r2SCAN gives the Nb-Mo-Ru compound Nb₃Mo₂Ru in Cmmm, no. 65 a mean atomic volume of 16.4 Å³ per atom.